Computed values

Calculations on WMo3S6Se2 (P-6m2, no. 187) (+2.25% uniaxial strain along [11-20], other dimensions held) with optB88-vdW yield a calculated direct band gap of 0.644 eV.
With PBE, we obtain for Fe7Co4Ni3 (P4/mmm, no. 123) a DOS near EF (about ±0.4 eV) of 0.942 states/eV per atom, a spin polarisation in the vicinity of the Fermi level of -62.43 % and a largest single-site spin moment (m_max) of 2.783 μB.